First-principles data

According to mBEEF, a neutral vacant Ni site (Va_Ni) in Y2IrNi (space group Fm-3m, No. 225) (32 atoms/cell) has an average DOS within approximately ±0.4 eV of the Fermi level of 0.529 states/eV per atom.
According to PBEsol, neutral antisite W on the Ti sublattice (W_Ti) in WTi2VO8 (space group Cmmm, No. 65) (24 atoms/cell) (remark: not the ground state) has an average DOS within approximately ±0.4 eV of the Fermi level of 0.430 states/eV per atom, a spin polarization near EF of 23.94 %, a M_tot per cell of 2.831 μ_B and a largest atomic spin magnetic moment of 1.503 μ_B.
According to r2SCAN, a P dopant on a N site (P_N) (site 3 of 5) in Hf3Nb4C2N5 (space group P1, No. 1) (site fraction 1/10) (remark: doubtful: the cells may differ in a second way, such as a distortion that only some of them made, so their differences needn't come from the stated change) has an average DOS within approximately ±0.4 eV of the Fermi level of 0.280 states/eV per atom.
At the PBEsol level, Ru substituting for Co (site 1 of 4) in Sc3Co8Sn (space group P3m1) (1 in 24) shows an average DOS within approximately ±0.4 eV of the Fermi level of 1.207 states/eV per atom, a spin polarization near EF of -32.05 %, a M_tot per cell of 18.51 μ_B and a largest atomic spin magnetic moment of 1.033 μ_B.
According to r2SCAN, an In dopant on a Bi site (In_Bi) in Ba4ScBi3O12 (space group Im-3m, No. 229) (site fraction 1/6) (remark: doubtful: the cells may differ in a second way, such as a distortion that only some of them made, so their differences needn't come from the stated change) has an average DOS within approximately ±0.4 eV of the Fermi level of 0.064 states/eV per atom.
According to r2SCAN, neutral antisite Rh on the Ga sublattice (Rh_Ga) (next to 4 Ga, 8 Rh and 2 Sc) in ScRh4Ga3 (space group Pmmm, No. 47) (32 atoms/cell) has an average DOS within approximately ±0.4 eV of the Fermi level of 0.379 states/eV per atom.
According to PBEsol, a neutral vacant Si site (Va_Si) in NiSiP2 (space group P-4m2, No. 115) (32 atoms/cell) has an average DOS within approximately ±0.4 eV of the Fermi level of 0.424 states/eV per atom.
At the LDA level, a neutral Se vacancy (6-fold site) in SrAg5Se4 (space group Immm) (30-atom cell) shows an average DOS within approximately ±0.4 eV of the Fermi level of 0.422 states/eV per atom.
According to HSEsol, Zr4IrPt7Ag4 (space group C2) (far pair) has an average DOS within approximately ±0.4 eV of the Fermi level of 0.310 states/eV per atom.
According to v2-sregTM, a Sn dopant on a Ge site (Sn_Ge) (6-fold site) in LaOsGe3 (space group I4mm, No. 107) (Sn doping level: 16.7%) has an average DOS within approximately ±0.4 eV of the Fermi level of 0.381 states/eV per atom.
At the optB88-vdW level, a Sb dopant on a Si site (Sb_Si) in SrPd2GaSi (space group P4/nmm, No. 129) (site fraction 1/8) shows an average DOS within approximately ±0.4 eV of the Fermi level of 0.544 states/eV per atom.
At the HSE06 level, a neutral Nb-on-Hf antisite (site 2 of 3) in Hf3Ta4NbC8 (space group Cm) (48-atom cell) shows an average DOS within approximately ±0.4 eV of the Fermi level of 0.233 states/eV per atom.
According to PBEsol, neutral antisite Ir on the Pd sublattice (Ir_Pd) (next to 12 Pd) in IrPd7 (space group Fm-3m, No. 225) (32 atoms/cell) has an average DOS within approximately ±0.4 eV of the Fermi level of 1.548 states/eV per atom.
At the PBEsol level, VNiGa (space group I4mm) shows an average DOS within approximately ±0.4 eV of the Fermi level of 0.753 states/eV per atom.
According to HISS, an In dopant on a Ga site (In_Ga) in Sc3GaO (space group P63/mmc, No. 194) (site fraction 1/6) has an average DOS within approximately ±0.4 eV of the Fermi level of 0.635 states/eV per atom.
According to r2SCAN, Nb substituting for Ta (next to 5 As, 3 P and 3 Ta) in Ta3MoAs4P4 (space group Cm) (1 in 9) has an average DOS within approximately ±0.4 eV of the Fermi level of 0.276 states/eV per atom.